Computed values

Cd<sub>4</sub>HgSe<sub>2</sub>Te<sub>3</sub> (R3m) | Stillinger-Weber (force field) | lowest optical phonon frequency at Γ (imaginary shown as negative): 28.92 cm-1
Mg<sub>5</sub>STe<sub>4</sub> (I-4m2) | DFT (PBEsol) | lowest optical phonon frequency at Γ (imaginary shown as negative): 37.62 cm-1
SrRh<sub>2</sub>Al<sub>2</sub> (P4/nmm) | PET-OMat-S (machine-learned potential) | lowest optical phonon frequency at Γ (imaginary shown as negative): 70.52 cm-1
ScPt<sub>3</sub>Al<sub>2</sub> (P6<sub>3</sub>/mmc) | DFT (PBEsol) | lowest optical phonon frequency at Γ (imaginary shown as negative): 48.71 cm-1
SrHOBr (P63mc) | SevenNet-0 (machine-learned potential) | lowest optical phonon frequency at Γ (imaginary shown as negative): 33.87 cm-1
PdSeI<sub>2</sub> (P-1) | MACE-MPA-0+D3(BJ) (machine-learned potential) | lowest optical phonon frequency at Γ (imaginary shown as negative): 44.76 cm-1
Ca3Ag3As2Sb (P-62m) | PET-OMat-S (machine-learned potential) | lowest optical phonon frequency at Γ (imaginary shown as negative): 57.44 cm-1
Ru<sub>3</sub>PtGa<sub>4</sub> (R-3m) | DFT (PBEsol) | lowest optical phonon frequency at Γ (imaginary shown as negative): 104.9 cm-1
Zr2TiAu (P4/mmm) | DFT (PBEsol) | lowest optical phonon frequency at Γ (imaginary shown as negative): 91.32 cm-1
NbCoCuIn (F-43m) | DFT (PBEsol) | lowest optical phonon frequency at Γ (imaginary shown as negative): 141.9 cm-1
PtAu8 (I4/mmm) | MACE-MPA-0 (machine-learned potential) | lowest optical phonon frequency at Γ (imaginary shown as negative): 62.67 cm-1
Y<sub>3</sub>Ru<sub>2</sub>Ge<sub>4</sub> (C2/m) | DFT (PBEsol) | lowest optical phonon frequency at Γ (imaginary shown as negative): 89.16 cm-1
InGeS<sub>3</sub> (P-31m) | SevenNet-l3i5+D3(BJ) (machine-learned potential) | lowest optical phonon frequency at Γ (imaginary shown as negative): 46.83 cm-1
Mn<sub>2</sub>Fe<sub>5</sub>Al (I4/mmm) | DFT (PBEsol) | lowest optical phonon frequency at Γ (imaginary shown as negative): 189.5 cm-1
NbCo<sub>6</sub>Al<sub>5</sub> (Cmmm) | DFT (PBEsol) | lowest optical phonon frequency at Γ (imaginary shown as negative): 148.1 cm-1
LiTlHgTe<sub>2</sub> (C2/m) | DFT (PBEsol) | lowest optical phonon frequency at Γ (imaginary shown as negative): 15.26 cm-1